Simulation summary

r2SCAN+rVV10 gives C22H15NOS [P-1, #2] a mean Bader basin volume V_Bader of C of 10.3 Å3, a mean Bader basin volume V_Bader of H of 6.6 Å3, a mean Bader basin volume V_Bader of O of 13.9 Å3, a mean Bader basin volume V_Bader of N of 16.1 Å3 and a mean Bader basin volume V_Bader of S of 24.6 Å3. r2SCAN meta-GGA gives Ti12Zn3Ga [P4/mmm, #123] a mean Bader basin volume V_Bader of Ti of 14.2 Å3, a mean Bader basin volume V_Bader of Zn of 21.6 Å3 and a mean Bader basin volume V_Bader of Ga of 22.9 Å3.